First-principles data

formula	space group	method	shear modulus of elasticity [GPa]	E [GPa]
MgPt	No. 166	r2SCAN	34	95
AgCdIn2V3O12	No. 15	r2SCAN	28	76
CaNiGe	Pnma	r2SCAN	38	98
Sr3Sn4As5	P-3m1	r2SCAN+rVV10	31	77